Simulation summary

| formula | case | theory | result |
|---|---|---|---|
| gaseous AlCl2(NHMe) | name: dichloro(methylamido)aluminium | ωB97M-V//ωB97X-D3(BJ) | Al 3s share of the extra electron's orbital in the relaxed anion 34 %; Al 3p share of the extra electron's orbital in the relaxed anion 30 %; Cl 3p share of the extra electron's orbital in the relaxed anion 14 %; N 2p share of the extra electron's orbital in the relaxed anion 9 %; share of the extra electron's orbital in the relaxed anion that lies outside the free atoms' occupied shells 10 %; root-mean-square radius of the extra electron's orbital in the relaxed anion 2.1 Å |
| gaseous AlI2 | name: aluminium diiodide | ωB97M-V//ωB97X-D3(BJ) | Al 3s share of the extra electron's orbital in the relaxed anion 42 %; I 5p share of the extra electron's orbital in the relaxed anion 37 %; Al 3p share of the extra electron's orbital in the relaxed anion 17 %; root-mean-square radius of the extra electron's orbital in the relaxed anion 2.4 Å |
| gaseous AlF2Cl | name: chlorodifluoroaluminium | ωB97M-V//ωB97X-D3(BJ) | Al 3s share of the extra electron's orbital in the relaxed anion 43 %; Al 3p share of the extra electron's orbital in the relaxed anion 27 %; Cl 3p share of the extra electron's orbital in the relaxed anion 9 %; F 2p share of the extra electron's orbital in the relaxed anion 8 %; share of the extra electron's orbital in the relaxed anion that lies outside the free atoms' occupied shells 12 %; root-mean-square radius of the extra electron's orbital in the relaxed anion 1.9 Å |
| gaseous AlCl(SH) | name: chloro(sulfanyl)aluminium | ωB97M-V//ωB97X-D3(BJ) | Al 3s share of the extra electron's orbital in the relaxed anion 47 %; Al 3p share of the extra electron's orbital in the relaxed anion 20 %; S 3p share of the extra electron's orbital in the relaxed anion 18 %; Cl 3p share of the extra electron's orbital in the relaxed anion 9 %; share of the extra electron's orbital in the relaxed anion that lies outside the free atoms' occupied shells 6 %; root-mean-square radius of the extra electron's orbital in the relaxed anion 2.1 Å |
| gaseous AlF2I | name: difluoroiodoaluminium | ωB97M-V//ωB97X-D3(BJ) | Al 3s share of the extra electron's orbital in the relaxed anion 41 %; Al 3p share of the extra electron's orbital in the relaxed anion 26 %; I 5p share of the extra electron's orbital in the relaxed anion 14 %; F 2p share of the extra electron's orbital in the relaxed anion 8 %; share of the extra electron's orbital in the relaxed anion that lies outside the free atoms' occupied shells 10 %; root-mean-square radius of the extra electron's orbital in the relaxed anion 2.1 Å |